First-principles data

| Crystal | Symmetry | System | Theory | Electron effective mass [mₑ] |
|---|---|---|---|---|
| BeCd4Zn3Te8 | Pm | +2% biaxial strain in the (100) plane | DFT (LDA) | 0.08 |
| AlGaO3 | R-3 | +1.5% biaxial strain in the (0001) plane | DFT (PBEsol) | 0.31 |
| ordered Al0.5Ga1.5O3 | Cm | uniaxial [001] strain of -1% | DFT (PBE) | 0.26 |
| nitratine (NaNO3) | - | - | PBEsol+D3(BJ) | 2.41 |